1. AlN(10-10), with one OH on each top Al and one H on each top N, reaction O-H* + HfCl4 → O-HfCl3* + HCl (first ligand exchange), 0.93 nm² cell: transition-state theory on ωB97M-V//r²SCAN+rVV10 (remark: r2SCAN+rVV10 missed its lab check on barriers; a lower path may exist) log10 k_ads→TS (k in s⁻¹) at 100 °C -6.1, log10 k_ads→TS (k in s⁻¹) at 200 °C -2.1, log10 k_ads→TS (k in s⁻¹) at 300 °C 0.5, log10 k_ads→TS (k in s⁻¹) at 400 °C 2.3